Computed values

Compound & Theory & Remark & Reaction energy (each species adsorbed separately) [eV] \\
\hline
AlH(CH$_3$)$_2$Cl* dissociating to AlH(CH$_3$)$_2$* + Cl* on Al/Cu-terminated θ-CuAl$_2$(101) & rev-vdW-DF2 & this method puts whole depositions too far uphill; a bond is so stretched that an adsorbate may be little more than its pieces & 0.04 \\